We ran PBEsol on cubic Cs2CoF6 (Fm-3m, No. 225) (remark: doubtful) and found that its formation energy per atom is -2.34 eV/atom.
We ran r2SCAN+SOC on tetragonal Hf2MoPd (P4/mmm, No. 123) and found that its formation energy per atom is -0.46 eV/atom.
We ran PBEsol on La2Hf2O5Se2 (I4/mmm) and found that its m_h* (harmonic average over directions) is 0.530 mₑ, its isotropic shear modulus μ (Hill approximation) is 53.82 GPa, its Young's modulus (Voigt–Reuss–Hill average) is 140.5 GPa, its elastic stiffness constant C11 is 226.5 GPa and its elastic stiffness constant C12 is 73.79 GPa.
When Sr2SiO4 (I4/mmm) is calculated with PBEsol, the elastic stiffness constant C13 is 88.33 GPa, the elastic stiffness constant C33 is 251.2 GPa, the elastic stiffness constant C44 is 74.65 GPa, the polycrystalline Poisson's ratio ν (Hill average) is 0.247, the longitudinal wave speed c_L in a polycrystal is 6.860 km s⁻¹ and the transverse elastic wave velocity in the polycrystal is 3.975 km s⁻¹.
When orthorhombic Sr2MgP2 (Cmc21, No. 36) is calculated with r2SCAN (remark: without LO-TO splitting), the highest Γ-point phonon frequency is 325 cm⁻¹.
When tetragonal Ag2CdGeS4 (I-42m, No. 121) (+1% [100] uniaxial strain) is calculated with PET-OMat-S (machine-learned potential), the strain energy E_s is 0.213 meV/atom and the uniaxial stress (tension positive) is 0.286 GPa.
When wolframite-type ScTaO4 is calculated with r2SCAN, the average nearest-neighbor distance at the 6-coordinate Ta site is 2.003 Å.
When orthorhombic F (Cmce, No. 64) (under 1 GPa pressure) is calculated with HSE06+D3, the length of lattice vector c is 6.603 Å, the crystal density is 2.272 g cm⁻³, the average nearest-neighbor distance is 1.389 Å, the distance from fluorine to the closest atom in its first coordination shell is 1.389 Å and the maximum first-shell F–neighbour separation r_max is 1.389 Å. As measured, F2 (solid) at ambient pressure has a density of 1.9 g/cm³.